Calculated properties

Within r2SCAN with half a core hole, an O atom (neighbours Ga at 1.95 Å (which has 5 O), In at 2.12 Å (6 O), In at 2.18 Å (6 O), In at 2.18 Å (6 O)) in amorphous mixed oxide of indium, gallium and zinc in the atomic proportions 3:1:1 (quenched sample no. 3, free of defects, convolved with a 1 eV broadening function, energies calibrated on the observed peak of ZnO) (remark: such values missed their lab check; a learned potential made the glass) is found to have an O K-edge absorption threshold (taken at a cross-section of 0.25 Mb) of 532.26 eV, an O K-edge XAS intensity-weighted average energy (IWAE, 528–548 eV) of 538.99 eV, a location of the 1st of 2 maxima in the O K-edge absorption cross-section of 534.2 eV and an O K-edge photoabsorption peak location (no. 2 of 2) of 539.7 eV. Within PBEsol ΔSCF on HSE06 geometries, an As atom (bonded to 4 Ga at 2.45 to 2.46 Å; 7.0 Å into the GaAs from the interface) in a stack of HfO₂/GaAs(110) stack (remark: atoms' shifts narrowly missed their lab check; one small model of the interface) is found to have an EB − ⟨EB⟩ for As 3d (average taken inside the GaAs) of 0.02 eV, a ΔEB(As 3d, initial state) relative to the GaAs interior mean of 0.02 eV and a core-hole screening contribution to the As 3d shift with respect to the average line in the interior of the GaAs of 0.00 eV. the reaction MoCp(CO)2(NO)* → MoCp(CO)(NO)* + CO* on Mo(321) precovered with 1.8 (Cp) per nm² (slab cell with a surface area of 1.67 nm²) was studied in r2SCAN+rVV10//rev-vdW-DF2 (remark: the same calculation in rev-vdW-DF2 missed its lab check on clean surfaces' barriers), where its apparent activation barrier, referenced to the gas-phase reactant equals -5.94 eV and its transition-state energy relative to that on the clean surface, both referenced to the gas phase equals 0.56 eV. A Si atom (in SiH2; bonded to 2 H, and to 2 O of the surface) of the adsorbed product of the step O-H* + O-SiH3* → (O)2SiH2* + H2 (earlier: SiH3(NiPr2) binds at O-H and loses NiPr2 as HNiPr2) on amorphous InGaZnO₄ with 6.9 OH groups/nm² (adsorbate coverage of 0.86 per nm²) was studied in PBEsol ΔSCF on r2SCAN+rVV10 geometries (remark: not checked against measurements; one small patch, and a learned potential made the glass; the surface is metastable, as it has a lower form; the product may have lower forms), where its Si 2p3/2 binding energy shift relative to Si bonded to 3 H and N in gas-phase SiH₃(NiPr₂) equals -0.49 eV.